Computed values

restructured amorphous InGaZnO4 bearing OH groups, of which 5.2 per nm² have been replaced with chlorine, 1.16 nm² cell by r²SCAN+rVV10 (remark: a rebuilt layer, which a real surface needn't reach; from a provisional projection; one patch of a glass that a learned potential made) -> initial-state average ICOHP of the back bonds to O left unbroken, for surface In that gains 2 added Cl neighbors -3.32 eV, average In-O back-bond ICOHP after surface modification (unbroken bonds, surface In with 2 added Cl) -3.74 eV